Within TASK, interstitial Zn atom in the vicinity of the a-HfO₂/a-InGaZn₄O₇ interface (3.9 Å into the amorphous InGaZn4O7 from interface 2, bonded to 4 O at charge +2) (remark: one site in one model; shallow levels aren't counted; the defect moves or rebonds away from this site) is found to have a lowest-formation-energy charge state across the whole amorphous InGaZn₄O₇ band gap of 2 e.

monoclinic (P21/c) ZrO2 with La on 6.25% of the cation sites and Cl on 3.12% of the anion sites (stress-free, one quasi-random Zr30La2O62Cl2 cell) was studied in LDA, where its mean static k value at fixed strain equals 20.5, its smallest principal value of εr^S (static) equals 17.3, its median principal value of the static relative permittivity tensor, constant strain equals 21.3 and its largest principal low-frequency dielectric constant, clamped (fixed strain) equals 22.8.

O diffusion along the Σ9 (114)[1-10] symmetric tilt grain boundary in fcc Cu was studied in r2SCAN (remark: this method missed its lab check), where its segregation energy relative to the most stable site in bulk Cu (negative = favourable) equals -0.69 eV.

A Zn atom (in C2H5Zn; bonded to C, and to O of the surface) of the adsorbed product of the step O-H* + ZnEt2 → O-ZnEt* + C2H6 on β-Si₃N₄(0001) slab terminated by 6.0 OH and 6.0 NH per square nanometer of surface (surface coverage 0.67 nm⁻²) was studied in HSE06 ΔSCF on r2SCAN+rVV10 geometries (remark: not checked against measurements; the surface is metastable, as it has a lower form; the product may have lower forms), where its ΔEB(Zn 2p3/2) relative to Zn bonded to 2 C in gas-phase DEZ equals 0.18 eV.

F migration by the interstitial mechanism in ZrB2 in P6/mmm was studied in r2SCAN (remark: not checked against measurements), where its migration barrier for 3D diffusion without ZPE correction equals 1.55 eV and its ZPE-corrected migration barrier for 3D diffusion equals 1.52 eV.

Within r2SCAN, an O atom (bonded to 2 Ga and 2 Zn; 2.37 Å from the defect) at interstitial H (charge -1; as H on metal; nearest metals Zn at 1.6 Å, Ga at 1.8 Å, In at 2.8 Å, In at 3.1 Å and In at 3.3 Å) in a-InGaZnO (In:Ga:Zn = 2:1:2) (remark: such values missed their lab check; a learned potential made the glass; usually not the lowest form at this charge; the sign means little, as η is near 1) is found to have a ¹⁷O C_Q of -3.24 MHz and an asymmetry parameter of the nuclear quadrupole interaction of 0.95.

the reaction Al(N(CH3)2)2(iPr-amd)* → Al(N(CH3)2)(iPr-amd)* + N(CH3)2* on Al-terminated Ni2Al3(10-11) (iPr-amd: N,N'-diisopropylacetamidinate) was studied in rev-vdW-DF2 (remark: this method puts whole depositions too far uphill), where its ΔrE for separately adsorbed species equals -0.74 eV.

the reaction RhCl(CO)* → RhCl* + CO* on the Al/Rh termination of RhAl(110) precovered by Cl at 4.0 per nm² (slab area 1.01 × 10⁻¹⁴ cm² per cell) was studied in harmonic transition-state theory on r2SCAN+rVV10//rev-vdW-DF2 (remark: the same calculation in rev-vdW-DF2 missed its lab check on clean surfaces' barriers; the layer rearranges into a higher form than its reference, and a lower one may exist; the barrier may be too high, as the path starts above the reactants' lowest state), where its log10(kf/s⁻¹) at 200 °C equals 2.3, its log10(kf/s⁻¹) at 300 °C equals 4.2 and its log10(kf/s⁻¹) at 400 °C equals 5.5.

Ge-Si bond breaking by HF(aq) plus H₃O⁺(aq) in SiGe modeled as a Ge(OH)₃-SiH₃ cluster (3 additional explicit water molecules, 1 M preassociated etchant, associative pathway) was studied in LC-ωPBE-D3(BJ)/SMD//B3LYP-D4 (remark: this method missed its lab check; the change with temperature is unreliable; ωB97M-V's barriers for Ge and SiGe are far above those from measured etch rates), where its common logarithm of the transition-state theory (TST) rate per bond per second with 1 molar pre-associated etchant at 80 °C equals -19.3.

Within r2SCAN+rVV10, the ligand transfer F* + B(NMe2)3 → NMe2* + BF(NMe2)2, which hands NMe2 to a top Li atom (originally bonded to 5 F) on LiF surface with (100) orientation (periodic surface cell, 1.18 nm² in area) (remark: this method missed its lab check on barriers; a lower path may exist; a surface atom is also pulled from its site; the product has a lower form; the saddle may be that of another motion) is found to have an overall barrier including desorption (largest rise from any state to a later one) of 3.75 eV.

Within HSE06, a substitutional Fe impurity at the Si site (Fe_{Si}) in 4H-SiC in P6₃mc (h configuration on the Si sublattice, M(q = -1) = 5 μ_B, M(q = -2) = 4 μ_B) is found to have a transition level ε(-2/-1) measured from the VBM of 2.85 eV and a transition level ε(-2/-1) measured down from the CBM of 0.29 eV.

Within r2SCAN, interstitial H atom in the vicinity of the a-ZrO₂/a-Al₂O₃ interface (depth of 0.3 Å in amorphous Al₂O₃ from interface 2, 1 O neighbor(s) in charge state +1, 2 Zr neighbor(s) in charge state -1) (remark: one site in one model; shallow levels aren't counted) is found to have a stable charge state at the a-ZrO₂ VBM of 1 e and a stable charge state with the Fermi level at the conduction band minimum of a-ZrO₂ of -1 e.